r2SCAN gives Se4Sr2Zr (Pbcn) a formation energy per atom of -2.0 eV/atom.
r²SCAN+U gives Gd2O5V (P21/c) (remark: the magnetic order is undecided) a maximum local magnetic moment of 6.83 Bohr magnetons, a μ_0M_s of 0.74 T and an energy of the lowest non-ferromagnetic order relative to the ferromagnetic state of -3 meV per magnetic atom.
r²SCAN+rVV10 predicts that Y2GeTe4 (P2/c) has a total magnetic moment per atom of 0.0 μB/atom.
G0W0 from r²SCAN gives (NH4)2Rb3Al4TaF22 (P1) a minimum direct band gap Eg (G0W0 on r2SCAN) of 9.88 eV and a direct QP gap minus fundamental QP gap (G_0W_0 from r2SCAN) of 0.02 eV.
r2SCAN gives Hf5Ti2B2 (Pmmn) (remark: the magnetic order is undecided) a total magnetic moment per atom of 0.0 μB/atom.
r2SCAN gives Ca3O5Zr (Pnnm) a crystallographic density Dx of 3.93 g cm⁻³, a formation energy ΔEcp relative to the most competing phases of 73 meV/atom and a cohesive energy of 6.26 eV/atom.
r²SCAN+rVV10 gives Fe2Mg2Se5 (C2/m) a maximum local magnetic moment of 3.51 Bohr magnetons, a μ_0M_s of 0.00 T and an energy of the lowest non-ferromagnetic order relative to the ferromagnetic state of -338 meV per magnetic atom.
r2SCAN predicts that Cu4O5W (Cm) has a formation energy per atom of -1.2 eV/atom.
r²SCAN+rVV10 gives AlCrGeSe5 (P-1) a formation energy per atom of -0.6 eV/atom.
r²SCAN+U predicts that CoO6Sc2Zr (P-1) has a mean atomic volume of 12 Å³/atom.
r2SCAN gives CaMnN3Nb (Cc) a maximum local magnetic moment of 3.74 Bohr magnetons, a μ_0M_s of 0.00 T and an energy of the lowest non-ferromagnetic order relative to the ferromagnetic state of -104 meV per magnetic atom.
r2SCAN predicts that CoGaGe2 (Cmcm) has a maximum local magnetic moment of 0.53 Bohr magnetons, a μ_0M_s of 0.07 T, an unsigned degree of spin polarisation at EF of 5 % and an energy of the lowest non-ferromagnetic order relative to the ferromagnetic state of 4 meV per magnetic atom.
r2SCAN gives AsCuF7Sr (P-1) a crystallographic density Dx of 2.97 g cm⁻³, a formation energy ΔEcp relative to the most competing phases of 73 meV/atom and a cohesive energy of 4.14 eV/atom.
r2SCAN gives F2Pd5Si2 (P1) a mean atomic volume of 16 Å³/atom.
HSE06 predicts that F5FeMn (P21/c) has a mean atomic volume of 13 Å³/atom.
r2SCAN gives CuO5TaTi (P21/c) a G of 37.7 GPa and a Young's modulus of elasticity of 96.8 GPa.